First-principles data

| Crystal | Symmetry | Theory | Result |
|---|---|---|---|
| CuInZrSeS2 | Cmcm, orthorhombic | DFT-r2SCAN | average Bader volume of Cu 12.7 Å^3; average Bader volume of In 26.9 Å^3; average Bader volume of Zr 12.8 Å^3; average Bader volume of Se 26.9 Å^3; average Bader volume of S 27.3 Å^3 |
| Y3RuCu2 | P4/mmm, tetragonal | DFT-r2SCAN | average Bader volume of Y 15.9 Å^3; average Bader volume of Ru 26.6 Å^3; average Bader volume of Cu 24.1 Å^3 |